Calculated properties

We ran r2SCAN+rVV10 shifted to the HSE06 gap on ICl (P21/c) and found that its static refractive index n(0) is 2.35, its ε∞ is 5.54, its n(589 nm) is 2.58, its optical anisotropy Δn in the long-wavelength limit is 0.592, its 589 nm birefringence is 0.773 and its constringence is 6.8.

We ran r2SCAN shifted to the HSE06 gap on Fe2Si3 (No. 60) and found that its static refractive index n(0) is 4.26, its ε∞ is 18.2, its n(589 nm) is 6.03, its optical anisotropy Δn in the long-wavelength limit is 0.368, its 589 nm birefringence is 1.504 and its photon energy hν at the 1 per micron onset of direct absorption is 1.74 eV.

When Li2Sc2TiS6 (No. 12) is calculated with r2SCAN shifted to the HSE06 gap, the static refractive index n(0) is 2.69, the ε∞ is 7.24, the n(589 nm) is 3.18, the optical anisotropy Δn in the long-wavelength limit is 0.315, the 589 nm birefringence is 0.619 and the photon energy hν at the 1 per micron onset of direct absorption is 2.25 eV.

When Na2CaIrCl8 (No. 10) is calculated with r2SCAN+rVV10 shifted to the HSE06 gap, the static refractive index n(0) is 1.98, the ε∞ is 3.91, the n(589 nm) is 1.49, the optical anisotropy Δn in the long-wavelength limit is 0.172, the 589 nm birefringence is 0.893 and the photon energy hν at the 1 per micron onset of direct absorption is 1.58 eV.

When Sr4N2Te (No. 63) is calculated with r2SCAN+rVV10 shifted to the HSE06 gap, the static refractive index n(0) is 2.53, the ε∞ is 6.40, the n(589 nm) is 2.83, the optical anisotropy Δn in the long-wavelength limit is 0.167, the 589 nm birefringence is 0.464 and the photon energy hν at the 1 per micron onset of direct absorption is 1.52 eV.

We ran r2SCAN shifted to the HSE06 gap on Na3Al(SO4)3 (No. 148) and found that its static refractive index n(0) is 1.55, its ε∞ is 2.41, its n(589 nm) is 1.56, its optical anisotropy Δn in the long-wavelength limit is 0.010, its 589 nm birefringence is 0.011 and its constringence is 88.

We ran r2SCAN shifted to the HSE06 gap on Y3CmZr4O14 (R-3m) and found that its static refractive index n(0) is 2.01, its ε∞ is 4.04, its n(589 nm) is 2.05, its optical anisotropy Δn in the long-wavelength limit is 0.002, its 589 nm birefringence is 0.002 and its constringence is 42.

We ran r2SCAN shifted to the HSE06 gap with spin–orbit coupling on Sr2SnBiAs (No. 11) and found that its static refractive index n(0) is 3.56, its ε∞ is 12.7, its n(589 nm) is 3.91, its optical anisotropy Δn in the long-wavelength limit is 0.993, its 589 nm birefringence is 0.999 and its photon energy hν at the 1 per micron onset of direct absorption is 0.68 eV.

We ran r2SCAN shifted to the HSE06 gap on ZnPtO3 (No. 148) and found that its static refractive index n(0) is 2.46, its ε∞ is 6.07, its n(589 nm) is 2.59, its optical anisotropy Δn in the long-wavelength limit is 0.108, its 589 nm birefringence is 0.112 and its constringence is 15.

We ran r2SCAN+rVV10 shifted to the HSE06 gap on Zr2Br3Cl3 (No. 189) and found that its static refractive index n(0) is 2.82, its ε∞ is 7.96, its optical anisotropy Δn in the long-wavelength limit is 2.053, its 589 nm birefringence is 1.203, its photon energy hν at the 1 per micron onset of direct absorption is 1.28 eV and its calculated energy difference ΔE (absorption onset minus band gap) is 0.25 eV.

When Li3NdHo2Te6 (No. 12) is calculated with r2SCAN+rVV10 shifted to the HSE06 gap, the static refractive index n(0) is 2.78, the ε∞ is 7.71, the n(589 nm) is 3.18, the optical anisotropy Δn in the long-wavelength limit is 0.133, the 589 nm birefringence is 0.262 and the photon energy hν at the 1 per micron onset of direct absorption is 2.73 eV.

We ran r2SCAN+rVV10 shifted to the HSE06 gap on C9H6DyN3O7 (P-1) and found that its static refractive index n(0) is 1.81, its ε∞ is 3.27, its n(589 nm) is 1.87, its optical anisotropy Δn in the long-wavelength limit is 0.335, its 589 nm birefringence is 0.394 and its constringence is 15.